KLiBiNbO6 (space group R3); PBE; reciprocal of the direction-averaged inverse hole effective mass 2.431 m_e